Computed values

Cl substituting for Si at the coincidence interface of C54 TiSi2(001) with Ru(0001), most stable site, one solute atom per 0.79 nm², matched at 1:3 surface cells, rotated by 29.9°, Ru strained by 2% and 1.4%, with a the shortest axis and c the longest | r2SCAN meta-GGA (remark: an idealized interface, with no sites tried inside the Ru) | minimum Cl-Ti distance from the solute: 2.45 angstrom | minimum Cl-Si distance from the solute: 2.78 angstrom | Bader charge of the chlorine solute: -0.83 e | Voronoi volume of the Cl solute: 15.1 Å^3
Cl substituting for Ti at the metastable form of the coincidence interface of C54 TiSi2(001) with N-terminated TiN(111), most stable site, one solute atom per 1.38 nm², matched at 7:19 surface cells, rotated by 4.2°, TiN strained by -3.1% and -3.6%, with a the shortest axis and c the longest | r2SCAN meta-GGA (remark: an idealized interface, with no sites tried inside the TiN; the clean interface may be only metastable) | minimum Cl-Ti distance from the solute: 2.35 angstrom | minimum Cl-Si distance from the solute: 2.63 angstrom | minimum Cl-N distance from the solute: 2.89 angstrom | Bader charge of the chlorine solute: -0.74 e | Voronoi volume of the Cl solute: 18.1 Å^3
substitutional Cl on Si sites at the (113) twin boundary of C54-TiSi$_2$, most stable site, one solute atom per 0.72 nm², with a the shortest axis and c the longest | r2SCAN meta-GGA | minimum Cl-Ti distance from the solute: 2.53 angstrom | minimum Cl-Si distance from the solute: 2.71 angstrom | Bader charge of the chlorine solute: -0.77 e | Voronoi volume of the Cl solute: 17.1 Å^3
Cl substituting for Ti at the metastable form of the coincidence interface of C54 TiSi2(001) with N-terminated wurtzite AlN(000-1), most stable site, one solute atom per 0.79 nm², matched at 4:9 surface cells, rotated by 0.1°, AlN strained by 2.5% and 1.9%, with a the shortest axis and c the longest | r2SCAN meta-GGA (remark: an idealized interface, with no sites tried inside the AlN; the clean interface may be only metastable) | minimum Cl-Ti distance from the solute: 2.47 angstrom | minimum Cl-Si distance from the solute: 2.50 angstrom | minimum Cl-N distance from the solute: 2.72 angstrom | minimum Cl-Al distance from the solute: 2.87 angstrom | Bader charge of the chlorine solute: -0.76 e | Voronoi volume of the Cl solute: 19.8 Å^3
Cl substituting for Ti at the coincidence interface of C54 TiSi2(001) with two sheets of graphene, most stable site, one solute atom per 0.59 nm², matched at 1:4 surface cells, rotated by 0.1°, graphene strained by -2.8% and -3.4%, with a the shortest axis and c the longest | r2SCAN+rVV10 (remark: an idealized interface, with no sites tried inside the graphene) | minimum Cl-Ti distance from the solute: 2.47 angstrom | minimum Cl-C distance from the solute: 2.81 angstrom | minimum Cl-Si distance from the solute: 3.10 angstrom | Bader charge of the chlorine solute: -0.74 e | Voronoi volume of the Cl solute: 21.5 Å^3